Computed values

Cu₂GeSeTe₃Zn (Cm), Cm-ordered, unlike-pair fraction 50%
functional: SevenNet-l3i5 (machine-learned potential)
volume: 26.5 Å³ per atom